DFT results

r2SCAN+rVV10 gives the RuO2(110)–ML ZrS2 interface a work per unit area to rigidly separate the interface of 0.329 J m⁻², an interlayer distance of 2.411 Å, a contact work function of 5.525 eV and a ΔE_vac on adding the sheet of 0.079 eV.